1. Sr2MgGe3 (Pnma): r2SCAN, with independent particles film's extinction coefficient k at 193 nm 1.84, film's refractive index n at 193 nm 1.06
2. Sc5WRu6 (Cmmm): r2SCAN, with independent particles film's extinction coefficient k at 193 nm 2.88, film's refractive index n at 193 nm 1.09, thickness for an optical density of 3 at 193 nm 38 nm
3. La2Sc2O (P4/mmm): r2SCAN, with independent particles film's extinction coefficient k at 193 nm 1.51, film's refractive index n at 193 nm 0.98, thickness for an optical density of 3 at 193 nm 75 nm
4. Mg2Ni2Sn (P4/mbm): r2SCAN, with independent particles film's extinction coefficient k at 193 nm 1.76, film's refractive index n at 193 nm 1.12, thickness for an optical density of 3 at 193 nm 64 nm
5. MgRuSn2 (P42/mnm): r2SCAN with the gap of HSE06, with independent particles film's extinction coefficient k at 193 nm 2.52, film's refractive index n at 193 nm 1.13, thickness for an optical density of 3 at 193 nm 44 nm
6. Cu2Ni3Se8 (R-3m): r2SCAN, with independent particles film's extinction coefficient k at 193 nm 1.22, film's refractive index n at 193 nm 1.98
7. μ-Mo6Fe7: r2SCAN, with independent particles film's extinction coefficient k at 193 nm 2.58, film's refractive index n at 193 nm 0.89
8. zinc orthovanadate (P-1): r2SCAN+U with the gap of HSE06, with independent particles film's extinction coefficient k at 193 nm 0.85, film's refractive index n at 193 nm 2.44
9. MgGa2SiN4 (Pmn21): r2SCAN+rVV10 with the gap of HSE06, with independent particles film's extinction coefficient k at 193 nm 0.32, film's refractive index n at 193 nm 2.75
10. GdZnSi3 (I4mm): r2SCAN+rVV10, with independent particles film's extinction coefficient k at 193 nm 2.35, film's refractive index n at 193 nm 0.88
11. MgTi4Co5 (R-3m): r2SCAN, with independent particles film's extinction coefficient k at 193 nm 1.91, film's refractive index n at 193 nm 1.04, thickness for an optical density of 3 at 193 nm 59 nm
12. Li5InSn (R3m): r2SCAN+rVV10, with independent particles film's extinction coefficient k at 193 nm 1.76, film's refractive index n at 193 nm 0.52, thickness for an optical density of 3 at 193 nm 67 nm
13. Y2CoRu3 (R-3m): r2SCAN, with independent particles film's extinction coefficient k at 193 nm 2.32, film's refractive index n at 193 nm 1.22
14. Ba2PbBi2 (Immm): r2SCAN, with independent particles film's extinction coefficient k at 193 nm 1.73, film's refractive index n at 193 nm 0.93
15. BaTl2Pb4 (C2/m): r2SCAN, with independent particles film's extinction coefficient k at 193 nm 1.68, film's refractive index n at 193 nm 0.56
16. CoAl3O6 (R3): r2SCAN with the gap of HSE06, with independent particles film's extinction coefficient k at 193 nm 0.48, film's refractive index n at 193 nm 2.83